DFT results

1. ZrBeSi in P63/mmc, Al substituting for Si, 1 in 8: LDA (remark: doubtful: it includes the strain energy of another functional's geometry) energy of substitution 1.4 eV
2. Mg2AuZnSn2 in R3m, Mn substituting for Mg (4-fold site), 1 in 8: PBE (remark: doubtful: it includes the strain energy of another functional's geometry) energy of substitution 1.1 eV
3. trigonal La3YO6 in P3m1, No. 156, N_O center (site 3 of 6), 1 in 18: WC (remark: doubtful: it includes the strain energy of another functional's geometry) energy of substitution 5.1 eV
4. monoclinic HfZrTi2S8 in Pm, No. 6, Cu_Ti center (site 1 of 2), 1 in 4: PBE (remark: doubtful: it includes the strain energy of another functional's geometry) energy of substitution 5.3 eV
5. zinc-blende CdO, Ag_Cd center, 1 in 16: PBE (remark: doubtful) energy of substitution 2.8 eV
6. hexagonal ThIr3B2 in P6/mmm, No. 191, Fe_Ir center, 1 in 18: PBEsol energy of substitution 0.6 eV
7. La2O3 in C2/m, Cl substituting for O (4-fold site), under -2.4% of biaxial strain in the (10-10) plane, 1 in 24: MACE-MPA-0 (machine-learned potential) energy of substitution 3.0 eV
8. trigonal Sn2S3Se in P3m1, No. 156, vanadium-on-tin substitution (site 4 of 4), 1 in 12: SevenNet-0+D3(BJ) (machine-learned potential) energy of substitution -1.0 eV
9. HgZnS2 in P3m1, Ag substituting for Hg (site 3 of 3), 1 in 9: PBEsol energy of substitution 0.5 eV
10. trigonal In3PSb2 in P3m1, No. 156, Pb_In center (next to 4 Sb), 1 in 12: PET-OMAD-S (machine-learned potential) energy of substitution 0.7 eV
11. orthorhombic Mg5ZnO6 in Cmmm, No. 65, Bi_Mg center (site 2 of 3), 1 in 10: PET-MAD-S 1.6 (machine-learned potential) energy of substitution 8.3 eV
12. rhombohedral GaAlAsSb in R3m, No. 160, Ge_As center, under +0.8% of biaxial strain in the (0001) plane (on the ordered crystal's own axes), 1 in 7: PBE (remark: doubtful) energy of substitution 1.0 eV
13. thortveitite-type Mg2As2O7 in C2/m, No. 12, Si_As center, 1 in 6: MACE-MPA-0 (machine-learned potential) energy of substitution -3.7 eV
14. Al4HfZrC5 in Cm, Sn substituting for Al (site 1 of 4), 1 in 12: PET-OMat-S (machine-learned potential) energy of substitution 2.1 eV
15. Ga2AlPAs2 in I-4m2, Hg substituting for Al, 1 in 5: rev-vdW-DF2 (remark: doubtful: it includes the strain energy of another functional's geometry) energy of substitution 2.3 eV
16. trigonal AuCuSb2 in P-3m1, No. 164, Pt_Cu center, 1 in 9: MACE-MPA-0 (machine-learned potential) energy of substitution -0.9 eV
17. Hf3TiN4 in P-1, Zr substituting for Hf (site 2 of 2), under +1.5% of biaxial strain in the (010) plane ({110} on the underlying cubic axes), 1 in 12: PBE (remark: doubtful) energy of substitution -0.1 eV
18. rhombohedral SnSi4C5 in R3m, No. 160, P_Si center (site 3 of 4), 1 in 16: r2SCAN+rVV10 (remark: doubtful: it includes the strain energy of another functional's geometry) energy of substitution 2.0 eV
19. Hf3ReS8 in P-6m2, In substituting for Hf (site 1 of 2), 1 in 9: PBE+D3(BJ) energy of substitution 3.9 eV
20. Al2SbAs in P-4m2, Sn substituting for As, 1 in 8: PBE+D3(BJ) (remark: doubtful: it includes the strain energy of another functional's geometry) energy of substitution 1.7 eV
21. Ga5Al2PAs6 in Cm, Sb substituting for As (site 5 of 6), 1 in 18: PBE (remark: doubtful: it includes the strain energy of another functional's geometry) energy of substitution 0.6 eV
22. tetragonal rutile SnO2, Bi_Sn center, under +3% of biaxial strain in the (001) plane, 1 in 8: PBE+D3 (remark: doubtful: it includes the strain energy of another functional's geometry) energy of substitution 2.5 eV
23. rhombohedral K2O6BrCl in R3m, No. 160, I_Cl center, 1 in 4: BLYP (remark: doubtful: it includes the strain energy of another functional's geometry) energy of substitution -1.4 eV
24. wurtzite LiF, H_F center, 1 in 18: PBEsol energy of substitution 5.2 eV